Computed values

At the r²SCAN on r²SCAN+rVV10 geometries level, a surface Ge atom (bonded to 3 Ge, and to N of the adsorbate; 0.4 Å below the adsorbate-free surface's top heavy atom) beside the adsorbed product of the step SiMe3(NMe2) → SiMe3* + NMe2* on bare Ge(100) in the p(2×2) buckled-dimer reconstruction (0.78 nm⁻² coverage) (remark: the product may have lower forms) shows an initial-state Bader charge of Ge (no core hole) of 0.55 e and a QTAIM charge of Ge in the presence of the core hole, including the hole's charge of 0.29 e.